Simulation summary

At the r2SCAN+rVV10 level, CH3NH3SnCl3 (Pm) shows a field gradient Vzz (C) of 4.40 ×10²¹ V/m² and a field gradient's asymmetry (C) of 0.05.

According to r²SCAN, Cu2AsSeS2 (Cmc21) has a band centre from the Fermi level (filled shells, Se 4p) of -3.09 eV, an electrons per atom (filled shells, S 3p) of 4.7 and a band centre from the Fermi level (filled shells, S 3p) of -4.05 eV.

At the r2SCAN shifted to the HSE06 gap with spin–orbit coupling level, PbTl3Cs3Br8 (R-3m) shows an onset of direct absorption at 1 per μm of 3.81 eV, a calculated onset above band gap of 0.22 eV, an onset of direct absorption at 10 per μm of 4.00 eV, a direct absorption at 589 nm of 0.00 per μm and an efficiency of an ideal solar cell 0.5 μm thick by direct absorption of 0.3 %.

According to r²SCAN, Ru12La2Si7 (P-6) has a colour CIELAB (L*) of 80, a colour CIELAB (a*) of -2, a colour CIELAB (b*) of 5 and a colour CIELAB (C*) of 5.

According to r²SCAN, GaRh2Sc (Fm-3m) has an elastic constant (C11) of 299 GPa, an elastic constant (C12) of 123 GPa and an elastic constant (C44) of 91.6 GPa.

According to r²SCAN, Zn2Ga5Sn (Immm) has a colour CIELAB (L*) of 95, a colour CIELAB (a*) of 0.00, a colour CIELAB (b*) of -1 and a colour CIELAB (C*) of 1.

At the r²SCAN level, Sc3Se2 (R-3m) shows a states at the Fermi level per eV per atom of its element (Sc 3d) of 0.71 and a states at the Fermi level per eV per atom of its element (Se 4p) of 0.043.

According to r2SCAN+rVV10, C8H5MnO3 (P21/c) has an electron effective mass of 9.30 m_e.